Computed values

At the HSE06 level, ordered Cd<sub>0.75</sub>Hg<sub>0.25</sub>S<sub>0.5</sub>Te<sub>0.5</sub> (11-20) (P3m1) (8.7 Å thick film) shows an E<sub>vac</sub> − E<sub>CBM</sub> of 3.8 eV.
According to PET-OMat-S (machine-learned potential), Ag substituting for Cu in CuHfP2 (P4/nmm) (1 in 8) has a substitution energy E<sub>sub</sub> of 1.0 eV.
At the PET-OMat-S (machine-learned potential) level, the (100) surface of TaCo4Al3 (I4/mmm) (4.1 Å film) shows a surface energy per unit area of 2.0 J/m^2.
According to r²SCAN+SOC, Ta<sub>Ti</sub> (site 1 of 2) in Ti (C2/m) (1 out of 36) has a density of states within about 0.4 eV of the Fermi energy of 1.263 states/eV per atom.
According to HSE06, the (11-20) surface of RbLiPbCl6 (P312) (9.9 Å film) has a computed bandgap of 1.6 eV.
According to r2SCAN, RhLa<sub>3</sub>O<sub>7</sub> (Cmcm) has a maximum local spin moment of 0.973 μB.
At the PBEsol level, Fe<sub>8</sub>Ir (I4/mmm) (remark: doubtful) shows a mass per unit volume of 11.05 g/cm3, an average nearest-neighbor distance of 2.406 Å, a cell parameter a of 7.386 Å, a length of lattice vector c of 3.519 Å and an average bond length from Fe to its 12 closest atoms of 2.467 Å.
According to r2SCAN, HgLiKF<sub>6</sub> (11-20) (P312) (8.1 Å thick film) (remark: doubtful: the cells may differ in a second way, such as a distortion that only some of them made, so their differences needn't come from the stated change) has a computed bandgap of 0.2 eV.
According to optB86b-vdW, AgYSe<sub>2</sub> (P-3m1) (remark: doubtful: it includes the strain energy of another functional's geometry) has a formation energy per atom of -1.2 eV/atom.
At the r²SCAN+SOC level, Co<sub>2</sub>Ti<sub>5</sub> (P-1) shows a density of states within about 0.4 eV of the Fermi energy of 0.871 states/eV per atom.
According to r2SCAN, the (010) surface of LaCoC2 (Amm2) (11.3 Å film) has a density of states within about 0.2 eV of the Fermi energy of 0.269 states/eV per atom.
According to r2SCAN, WTaSe<sub>4</sub> (P-6m2) has a density of states within about 0.4 eV of the Fermi energy of 0.361 states/eV per atom.